Computed values

HISS predicts that Zn3Al (C2/m) (+2% biaxial strain in the (010) plane) has a density of electronic states g(E) within roughly 0.2 eV on either side of the Fermi level of 0.266 states/eV per atom. SCAN predicts that hexagonal Ca<sub>2</sub>PdAgP<sub>2</sub> (P-6m2, hexagonal) has a density of electronic states g(E) within roughly 0.2 eV on either side of the Fermi level of 0.224 states/eV per atom. DFT (r2SCAN) gives tetragonal LaInO (P4/nmm, tetragonal) (remark: doubtful) a density of electronic states g(E) within roughly 0.2 eV on either side of the Fermi level of 0.434 states/eV per atom. PBEsol+SOC predicts that tetragonal Fe<sub>4</sub>PdPt<sub>3</sub> (I4/mmm, tetragonal) has a density of electronic states g(E) within roughly 0.2 eV on either side of the Fermi level of 0.694 states/eV per atom, a maximum spin magnetic moment on a single atom of 2.912 Bohr magnetons and a maximum absolute local orbital moment of 0.069 Bohr magnetons. LAK predicts that tetragonal MgZr<sub>2</sub>Rh (P4mm, tetragonal) (at 3 GPa) has a density of electronic states g(E) within roughly 0.2 eV on either side of the Fermi level of 0.463 states/eV per atom and a Fermi velocity averaged over the Fermi surface of 4.131 10⁵ m/s. DFT-PBEsol gives orthorhombic CrNi<sub>5</sub> (Cmmm, orthorhombic) a density of electronic states g(E) within roughly 0.2 eV on either side of the Fermi level of 1.481 states/eV per atom, a spin polarisation of the electronic states near the Fermi level of 18.39 %, an arithmetic mean of the Voigt and Reuss shear moduli of 111.1 GPa, a Hill-averaged Young's modulus of 287.7 GPa, a maximum spin magnetic moment on a single atom of 1.169 Bohr magnetons and a ν<sub>VRH</sub> of 0.294. rMS-RPBEl gives tetragonal ordered Cd<sub>1.5</sub>Zn<sub>0.5</sub>In (P4/mmm, tetragonal) a density of electronic states g(E) within roughly 0.2 eV on either side of the Fermi level of 0.368 states/eV per atom. DFT (r2SCAN) gives orthorhombic Ti<sub>2</sub>W (Cmcm, orthorhombic) a density of electronic states g(E) within roughly 0.2 eV on either side of the Fermi level of 1.170 states/eV per atom. DFT-PBEsol predicts that hexagonal Hf<sub>4</sub>InC<sub>2</sub>Se (P-6m2, hexagonal) has a density of electronic states g(E) within roughly 0.2 eV on either side of the Fermi level of 0.181 states/eV per atom, an arithmetic mean of the Voigt and Reuss shear moduli of 112.0 GPa, a Hill-averaged Young's modulus of 270.4 GPa, a C11 of 307.0 GPa, a C12 of 72.64 GPa and a C13 of 83.87 GPa. DFT (r2SCAN) gives tetragonal SrPdZnAl₂ (I4mm, No. 107) a density of electronic states g(E) within roughly 0.2 eV on either side of the Fermi level of 0.489 states/eV per atom. GFN1-xTB (tight binding) gives rhombohedral Si<sub>3</sub>C (R3m, rhombohedral) (at 2.5 GPa) a density of electronic states g(E) within roughly 0.2 eV on either side of the Fermi level of 0.124 states/eV per atom. DFT-PBEsol gives Pt3SiGe4 (R3m) a density of electronic states g(E) within roughly 0.2 eV on either side of the Fermi level of 0.398 states/eV per atom. HSE12s gives La2InGa3Al4 (Amm2) (+0.8% uniaxial strain along [001]) a density of electronic states g(E) within roughly 0.2 eV on either side of the Fermi level of 0.448 states/eV per atom, an energy relative to the unstrained structure of 0.340 meV per atom and a stress along the uniaxial loading direction (positive for tension) of 0.586 GPa. DFT (LDA) predicts that rhombohedral ZrTe<sub>2</sub> (R-3m, rhombohedral) (+1% biaxial strain in the (0001) plane, other dimensions held) has a density of electronic states g(E) within roughly 0.2 eV on either side of the Fermi level of 0.294 states/eV per atom, a Fermi velocity averaged over the Fermi surface of 4.276 10⁵ m/s, an energy relative to the unstrained structure of 1.714 meV per atom and an average of the two in-plane principal stresses (tension taken as positive) of 0.866 GPa. PBEsol+SOC predicts that trigonal YTiAu<sub>2</sub>Ge<sub>2</sub> (P3m1, trigonal) has a density of electronic states g(E) within roughly 0.2 eV on either side of the Fermi level of 0.600 states/eV per atom, a maximum spin magnetic moment on a single atom of 0.681 Bohr magnetons and a maximum absolute local orbital moment of 0.006 Bohr magnetons. HISS gives hexagonal CoB (P6<sub>3</sub>/mmc, hexagonal) (on the lattice of PtB) a density of electronic states g(E) within roughly 0.2 eV on either side of the Fermi level of 0.283 states/eV per atom, a spin polarisation of the electronic states near the Fermi level of -20.93 % and a maximum spin magnetic moment on a single atom of 2.063 Bohr magnetons. WC predicts that cubic MnRuPdAl (F-43m, cubic) (remark: not the ground state) has a density of electronic states g(E) within roughly 0.2 eV on either side of the Fermi level of 0.556 states/eV per atom, a Fermi velocity averaged over the Fermi surface of 1.711 10⁵ m/s, a spin polarisation of the electronic states near the Fermi level of 84.90 % and a maximum spin magnetic moment on a single atom of 3.321 Bohr magnetons. mBEEF gives orthorhombic TaNb<sub>2</sub>Mo<sub>3</sub> (Cmmm, orthorhombic) a density of electronic states g(E) within roughly 0.2 eV on either side of the Fermi level of 0.565 states/eV per atom. optB88-vdW gives orthorhombic ZrRhPtPd (Pmmm, orthorhombic) a density of electronic states g(E) within roughly 0.2 eV on either side of the Fermi level of 0.806 states/eV per atom and a Fermi velocity averaged over the Fermi surface of 3.228 10⁵ m/s. DFT-PBEsol gives cubic TiTaCr<sub>4</sub> (F-43m, cubic) a density of electronic states g(E) within roughly 0.2 eV on either side of the Fermi level of 0.633 states/eV per atom. DFT (r2SCAN) predicts that VInO2 (R-3m) (remark: doubtful: the cells may be in different spin or electronic states, so their differences needn't come from the stated change) has a density of electronic states g(E) within roughly 0.2 eV on either side of the Fermi level of 0.523 states/eV per atom and a Fermi velocity averaged over the Fermi surface of 1.926 10⁵ m/s. AM05 predicts that tetragonal Au<sub>2</sub>CuSbSe<sub>4</sub> (I-42m, tetragonal) (at 1 GPa) has a density of electronic states g(E) within roughly 0.2 eV on either side of the Fermi level of 0.463 states/eV per atom. DFT (LDA) predicts that tetragonal Zr<sub>3</sub>MoRh<sub>2</sub> (P4/mmm, tetragonal) has a density of electronic states g(E) within roughly 0.2 eV on either side of the Fermi level of 0.677 states/eV per atom. rVV10 predicts that trigonal Hf<sub>2</sub>VS<sub>2</sub>Se<sub>4</sub> (P3m1, trigonal) has a density of electronic states g(E) within roughly 0.2 eV on either side of the Fermi level of 0.341 states/eV per atom, a spin polarisation of the electronic states near the Fermi level of 79.50 % and a maximum spin magnetic moment on a single atom of 1.256 Bohr magnetons. DFT-PBEsol predicts that Ti3MoC3N (Amm2) has a density of electronic states g(E) within roughly 0.2 eV on either side of the Fermi level of 0.370 states/eV per atom, an arithmetic mean of the Voigt and Reuss shear moduli of 206.1 GPa, a Hill-averaged Young's modulus of 502.2 GPa, a ν<sub>VRH</sub> of 0.218, a longitudinal sound velocity v<sub>l</sub> (polycrystalline) of 9.648 km s⁻¹ and a shear sound speed (polycrystalline) of 5.792 km s⁻¹. MS2 gives Zr2InAlC (P4/mmm) a density of electronic states g(E) within roughly 0.2 eV on either side of the Fermi level of 0.630 states/eV per atom. DFT-PBEsol gives cubic MgPtCuTl (F-43m, cubic) a density of electronic states g(E) within roughly 0.2 eV on either side of the Fermi level of 0.307 states/eV per atom, a Fermi velocity averaged over the Fermi surface of 10.83 10⁵ m/s, a C11 of 113.8 GPa, a C12 of 116.4 GPa and a C44 of 54.37 GPa. LDA (VWN) gives rhombohedral LuZrPSe (R3m, rhombohedral) a density of electronic states g(E) within roughly 0.2 eV on either side of the Fermi level of 0.301 states/eV per atom and a Fermi velocity averaged over the Fermi surface of 3.266 10⁵ m/s. DFT (LDA) gives Ti6InSn (P-6m2) (on the lattice of Ti6InGe) a density of electronic states g(E) within roughly 0.2 eV on either side of the Fermi level of 0.795 states/eV per atom. DFT (r2SCAN) gives monoclinic Ti<sub>2</sub>V<sub>3</sub>C<sub>4</sub> (C2/m, monoclinic) (at 8 GPa) a density of electronic states g(E) within roughly 0.2 eV on either side of the Fermi level of 0.398 states/eV per atom. HSE12s gives tetragonal TiNb<sub>3</sub>C<sub>2</sub>N<sub>2</sub> (I4/mmm, tetragonal) a density of electronic states g(E) within roughly 0.2 eV on either side of the Fermi level of 0.335 states/eV per atom. DFT (r2SCAN) gives MgCdPd3Si (R3m) (+1.6% uniaxial strain along [1-100]) a density of electronic states g(E) within roughly 0.2 eV on either side of the Fermi level of 0.201 states/eV per atom, an energy relative to the unstrained structure of 1.889 meV per atom and a stress along the uniaxial loading direction (positive for tension) of 2.295 GPa.